Calculated properties

When calcium dihydride (P4/nmm) (at a pressure of 16 GPa) is calculated with DFT (PBE), the enthalpy relative to the P42/mnm structure is -338.9 meV/atom.